Computed values

When GeH4 adsorbed on hydroxylated bixbyite In2O3(111), with 3.4 bridging OH per nm² (coverage 0.56 per nm², intact) is calculated with r2SCAN+rVV10, the net Bader charge on the adsorbate is 0.02 e and the vacuum level shift on adsorption is -0.11 eV.

We ran r2SCAN+rVV10 on SiH3(NiPr2) on GaN(0001) where each top Ga atom carries either OH (three in four) or H2O (one in four) (molecularly adsorbed at 0.95 per nm²) (remark: the slab has an unscreened polarization field; the surface is metastable, as it has a lower form) and found that its net Bader charge on the adsorbate is 0.02 e and its vacuum level shift on adsorption is -0.29 eV.

We ran r2SCAN+rVV10 on B2H6 on hydroxylated β-Ga2O3(010) carrying 5.8 on-top and 5.8 bridging OH groups per square nanometre (molecularly adsorbed at 0.73 per nm²) and found that its net Bader charge on the adsorbate is 0.01 e and its vacuum level shift on adsorption is 0.18 eV.

We ran rev-vdW-DF2 on CH2CNHCH/Ni(111) and found that its net Bader charge on the adsorbate is -0.56 e, its work function change on adsorption (one adsorbate per 0.85 nm²) is -1.04 eV and its highest harmonic wavenumber of the adsorbate is 3310 cm-1.

We ran rev-vdW-DF2 on SiH2I on Si-terminated C54 TiSi2(111) with a preadsorbed bromine density of 8.8 × 10¹⁴ atoms/cm² (A = 1.36 nm²) (remark: the surface itself rearranges; an adsorbed state may be short-lived; the layer has a lower arrangement that the search missed; the search may have missed a lower arrangement of the layer; may include a further rebuilding of the surface; the layer is metastable) and found that its net Bader charge on the adsorbate is 0.08 e, its work function change on adsorption is -0.04 eV and its highest harmonic wavenumber of the adsorbate is 2179 cm-1.

We ran rev-vdW-DF2 on Ni(tmeda) adsorbed on Al-terminated Ni2Al3(10-11) (tmeda: tetramethylethylenediamine) and found that its net Bader charge on the adsorbate is -1.38 e, its work function change on adsorption (one adsorbate per 1.21 nm²) is -1.34 eV and its highest harmonic wavenumber of the adsorbate is 3034 cm-1.

We ran rev-vdW-DF2 on SiH2Cl2 on PF3-covered, Si-terminated Mo3Si(110) (PF3 coverage 3.7 nm⁻²) (A = 1.35 nm²) (remark: the layer rearranges into a higher form than its reference, and a lower one may exist; an adsorbed state may be short-lived) and found that its net Bader charge on the adsorbate is -0.39 e, its work function change on adsorption is 0.04 eV and its highest harmonic wavenumber of the adsorbate is 1582 cm-1.

When CF4/wz-ZnO(10-10) (clean) (molecularly adsorbed at 0.75 per nm²) is calculated with r2SCAN+rVV10, the net Bader charge on the adsorbate is -0.02 e and the vacuum level shift on adsorption is -0.16 eV.

We ran rev-vdW-DF2 on SiCl4 adsorbed on Si-terminated CoSi2(111) precovered with 16.1 Si per nm² (1.12 nm² cell) and found that its net Bader charge on the adsorbate is -0.05 e, its work function change on adsorption is -0.11 eV and its highest harmonic wavenumber of the adsorbate is 592 cm-1.

We ran rev-vdW-DF2 on I/NbSi2(10-12) (adatom, Si-terminated surface, preadsorbed N(CH3)2 at 3.9 nm⁻²) (A = 1.53 nm²) and found that its net Bader charge on the adsorbate is -0.41 e, its work function change on adsorption is 0.08 eV and its highest harmonic wavenumber of the adsorbate is 105 cm-1.

We ran r2SCAN+rVV10 on ZnEt2 adsorbed on Ge(110), with one H on each top Ge atom (molecularly adsorbed at 0.74 per nm²) and found that its net Bader charge on the adsorbate is -0.02 e and its vacuum level shift on adsorption is 0.00 eV.

When CH4 on the Al/Co-terminated (110) surface of CoAl at an initial CH3 coverage of 7.7 nm⁻² (A = 0.91 nm²) is calculated with rev-vdW-DF2, the net Bader charge on the adsorbate is -0.01 e, the work function change on adsorption is -0.06 eV and the highest harmonic wavenumber of the adsorbate is 3059 cm-1.